Computed values

formula, symmetry, case, method, remark, shortest Al-As bond (at the Al core) [Å], longest Al-As bond (at the Al core) [Å], Al-Al bond length (at the Al core) [Å]
cubic AlAs, F-43m, "pure-edge Lomer dislocation with b = a/2⟨110⟩, Burgers vector 1/2⟨110⟩, line along ⟨110⟩, glide plane (001), core structure: 5/7 ring, dipole array with cores 20 Å apart", r²SCAN, not checked against measurements; the crystal between the cell's cores is strongly sheared, 2.36, 2.71, 2.55